First-principles data

## Si dangling bond (backed by three O) with added OH near the interface of SiO2 on Si0.5Ge0.5(001) strained to Si, 3.2 Å into the a-SiO₂ from interface 2
r2SCAN meta-GGA results
remark: one site in one model; shallow levels aren't counted; a lower structure may be missing
stable charge across the gap of Si0.5Ge0.5: 0.00 e